Computed values

| Compound | Space group | System | Theory | Remark | Calculated minimum direct band gap [eV] | measured |
|---|---|---|---|---|---|---|
| MgPbSe₂ | P3̄m1, trigonal | - | optB88-vdW | - | 0.965 | - |
| CsKSeF6 | P312 | - | LAK | - | 4.877 | - |
| LiLu₂NbO₆ | R3, rhombohedral | - | GGA-PBEsol | - | 3.806 | - |
| sphalerite (zinc sulphide) | - | ε_biax = +2% in the (110) plane | r²SCAN | - | 2.465 | unstrained ZnS (sphalerite, F-43m): band gap 3.54 eV (298 K) |
| LiNbPtCd | F4̄3m, cubic | - | HLE16 | doubtful: the gap is so narrow that the bands may be crossed or inverted | 0.067 | - |
| BiSb₃Se₂Te₄ | R3m, rhombohedral | - | HSE06+D3(BJ) | - | 0.393 | - |
| KCN | Pmmn | +2.25% shear strain between [001] and [100] | HSE | - | 7.131 | - |
| KLaTi₂O₆ | Imm2, orthorhombic | same cell size and shape as KLaSn₂O₆ | HSE | - | 4.018 | - |